Simulation summary

crystal & space group & functional & calculated bandgap energy [eV] \\
\hline
ZnBeSeS & R3m, rhombohedral & HSE06 & 3.82 \\